Calculated properties

Formula & Symmetry & Case & Method & Remark & Result \\
\hline
In5NAs4 & I4/mmm & - & PET-OMat-S (machine-learned potential) & - & G_Hill 22.38 GPa; E_Hill 59.11 GPa; elastic tensor component C11 94.32 GPa; elastic tensor component C12 58.73 GPa; elastic tensor component C13 33.77 GPa; elastic tensor component C33 69.41 GPa \\
NbIr3 & P6_3/mmc & - & PET-OMAD-S (machine-learned potential) & - & G_Hill 168.7 GPa; E_Hill 430.5 GPa; elastic tensor component C11 555.2 GPa; elastic tensor component C12 216.2 GPa; elastic tensor component C13 179.7 GPa; elastic tensor component C33 624.6 GPa \\
MgSnH6 & P312 & - & PET-MAD-S 1.6 (machine-learned potential) & - & G_Hill 26.08 GPa; E_Hill 61.59 GPa; elastic tensor component C11 59.82 GPa; elastic tensor component C12 19.04 GPa; elastic tensor component C13 14.63 GPa; elastic tensor component C33 73.63 GPa \\
SrCaMgH6 & P3m1 & - & PET-MAD-S 1.6 (machine-learned potential) & - & G_Hill 35.41 GPa; E_Hill 85.45 GPa; elastic tensor component C11 91.15 GPa; elastic tensor component C12 26.57 GPa; elastic tensor component C13 25.75 GPa; elastic tensor component C33 98.39 GPa \\
B7N5P2 & R3m & - & SevenNet-0 (machine-learned potential) & - & G_Hill 136.9 GPa; E_Hill 335.2 GPa; elastic tensor component C11 357.0 GPa; elastic tensor component C12 99.43 GPa; elastic tensor component C13 75.98 GPa; elastic tensor component C33 658.2 GPa \\
Sc2NiGa & P4/mmm & - & r2SCAN & doubtful: differences from other cells or methods may come from unequal k-meshes, smearings or other settings & G_Hill 45.92 GPa; E_Hill 119.4 GPa; elastic tensor component C11 148.2 GPa; elastic tensor component C12 71.46 GPa; elastic tensor component C13 82.32 GPa; elastic tensor component C33 125.7 GPa \\
Ca3SO6 & R-3 & on the lattice of Ca3SeO6 & MACE-MPA-0 (machine-learned potential) & - & G_Hill 52.18 GPa; E_Hill 126.8 GPa; elastic tensor component C11 152.9 GPa; elastic tensor component C12 31.94 GPa; elastic tensor component C13 27.17 GPa; elastic tensor component C33 191.0 GPa \\
WNi2Ga & P4/mmm & - & MACE-MPA-0 (machine-learned potential) & - & G_Hill 78.29 GPa; E_Hill 209.9 GPa; elastic tensor component C11 316.6 GPa; elastic tensor component C12 172.7 GPa; elastic tensor component C13 189.4 GPa; elastic tensor component C33 247.9 GPa \\
InScBi & P4/nmm & - & MACE-MPA-0 (machine-learned potential) & - & G_Hill 16.29 GPa; E_Hill 42.64 GPa; elastic tensor component C11 43.13 GPa; elastic tensor component C12 25.58 GPa; elastic tensor component C13 31.31 GPa; elastic tensor component C33 99.48 GPa \\
ordered Mg3Si0.5Ge1.5 & Immm & - & SevenNet-l3i5 (machine-learned potential) & - & G_Hill 12.68 GPa; E_Hill 35.17 GPa; highest phonon frequency at q = 0 for the cell used in the calculation 353.0 cm⁻¹; relative energy E_rel (reference: Amm2 ordering) -6.316 meV per atom; Poisson's ratio (Voigt–Reuss–Hill average) 0.387; longitudinal sound speed in the polycrystalline material 4.582 km/s \\
Ir2Cu3Al3 & P3m1 & - & PET-OMAD-S (machine-learned potential) & - & G_Hill 28.01 GPa; E_Hill 79.07 GPa; elastic tensor component C11 235.8 GPa; elastic tensor component C12 115.3 GPa; elastic tensor component C13 138.0 GPa; elastic tensor component C33 143.3 GPa \\
RuCu8 & I4/mmm & - & MACE-MPA-0 (machine-learned potential) & - & G_Hill 52.38 GPa; E_Hill 140.2 GPa; elastic tensor component C11 233.8 GPa; elastic tensor component C12 77.51 GPa; elastic tensor component C13 129.0 GPa; elastic tensor component C33 166.7 GPa \\
CaAu4In2Sn & R-3m & - & PET-OMat-S (machine-learned potential) & - & G_Hill 7.55 GPa; E_Hill 21.73 GPa; elastic tensor component C11 70.14 GPa; elastic tensor component C12 53.32 GPa; elastic tensor component C13 54.04 GPa; elastic tensor component C33 71.11 GPa \\
ordered TiGa0.5Al1.5 & R-3m & - & HSE06 & - & G_Hill 103.2 GPa; E_Hill 241.7 GPa; elastic tensor component C11 260.2 GPa; elastic tensor component C12 51.87 GPa; elastic tensor component C13 54.68 GPa; elastic tensor component C33 258.0 GPa \\
Cd2Nb2O7 & C2/m & - & MACE-MPA-0 (machine-learned potential) & - & G_Hill 15.27 GPa; E_Hill 42.73 GPa; Poisson's ratio (Voigt–Reuss–Hill average) 0.399; longitudinal sound speed in the polycrystalline material 4.341 km/s; transverse sound velocity vt of the polycrystalline aggregate 1.778 km/s; ΘD (elastic) 236.2 K \\
HfIrIn5 & P4/mmm & - & PET-MAD-S 1.6 (machine-learned potential) & - & G_Hill 29.44 GPa; E_Hill 79.48 GPa; elastic tensor component C11 135.7 GPa; elastic tensor component C12 54.68 GPa; elastic tensor component C13 70.28 GPa; elastic tensor component C33 133.9 GPa \\
Zr6FeMg5 & Immm & - & PET-OMat-S (machine-learned potential) & - & G_Hill 27.35 GPa; E_Hill 72.84 GPa; Poisson's ratio (Voigt–Reuss–Hill average) 0.332; longitudinal sound speed in the polycrystalline material 4.805 km/s; transverse sound velocity vt of the polycrystalline aggregate 2.412 km/s; ΘD (elastic) 290.4 K \\
Ag5Pt4Ni & Pmmm & - & MACE-MPA-0 (machine-learned potential) & - & G_Hill 38.55 GPa; E_Hill 105.5 GPa; Poisson's ratio (Voigt–Reuss–Hill average) 0.368; longitudinal sound speed in the polycrystalline material 3.620 km/s; transverse sound velocity vt of the polycrystalline aggregate 1.653 km/s; ΘD (elastic) 219.1 K \\
Cs2CdGeTe4 & I-42m & - & MACE-MPA-0 (machine-learned potential) & - & G_Hill 5.91 GPa; E_Hill 15.46 GPa; elastic tensor component C11 19.82 GPa; elastic tensor component C12 8.86 GPa; elastic tensor component C13 5.29 GPa; elastic tensor component C33 48.02 GPa \\
Rh8Co & I4/mmm & - & PET-OMat-S (machine-learned potential) & - & G_Hill 134.3 GPa; E_Hill 335.9 GPa; elastic tensor component C11 428.0 GPa; elastic tensor component C12 85.23 GPa; elastic tensor component C13 160.2 GPa; elastic tensor component C33 351.0 GPa \\
Nb2Mn3Pt & P6_3/mmc & - & PET-OMat-S (machine-learned potential) & - & G_Hill 77.41 GPa; E_Hill 207.2 GPa; elastic tensor component C11 312.2 GPa; elastic tensor component C12 146.7 GPa; elastic tensor component C13 171.2 GPa; elastic tensor component C33 320.7 GPa \\
Ta5MoCo4 & P4/mmm & - & MACE-MPA-0 (machine-learned potential) & - & G_Hill 50.40 GPa; E_Hill 139.8 GPa; elastic tensor component C11 303.9 GPa; elastic tensor component C12 224.6 GPa; elastic tensor component C13 158.8 GPa; elastic tensor component C33 226.7 GPa \\
Cs2AgAuSe2 & P-6m2 & - & WC & - & G_Hill 17.12 GPa; E_Hill 44.02 GPa; elastic tensor component C11 75.56 GPa; elastic tensor component C12 42.00 GPa; elastic tensor component C13 14.21 GPa; elastic tensor component C33 42.09 GPa \\
Ta4Mo3 & R3m & - & EAM (force field) & - & G_Hill 87.32 GPa; E_Hill 231.3 GPa; ΔE (vs. C2/m phase) -11.77 meV per atom; Poisson's ratio (Voigt–Reuss–Hill average) 0.325; longitudinal sound speed in the polycrystalline material 4.860 km/s; transverse sound velocity vt of the polycrystalline aggregate 2.476 km/s \\